DFT results

Compound; Case; Method; Remark; ¹⁷O isotropic hyperfine coupling constant [MHz]; ¹⁷O hyperfine coupling Axx (smallest-magnitude principal value) [MHz]; Intermediate-magnitude principal value of the ¹⁷O hyperfine tensor [MHz]; Principal value of A(¹⁷O) with the largest magnitude [MHz]
a-InGaZnO4 model prepared by cooling at 3 K/ps; "O atom (neighbours Ga at 1.81 Å (which has 4 O), Zn at 1.97 Å (5 O), In at 2.05 Å (4 O); 3.57 Å from the defect) at an O vacancy holding one H (charge 0; as H on metal; the missing O was bonded to 2 In, 1 Ga and 1 Zn; nearest metals In at 1.6 Å, Ga at 2.3 Å, Zn at 2.3 Å, In at 2.4 Å and Ga at 3.4 Å)"; HSE06 on r²SCAN geometries; "not checked against measurements; a learned potential made the glass; it may ionize in a larger cell; this form is never the stable one in HSE06"; -54.4; -42.3; -42.6; -78.2